First-principles data

HfTaNb4N6 (P3m1) | LDA (remark: doubtful: it includes the strain energy of another functional's geometry) | E_f -1.6 eV per atom
CoNiAl2 (P4/mmm), under an applied pressure of 4.5 GPa | PET-OMAD-S (machine-learned potential) | atomic volume 11 Å3/atom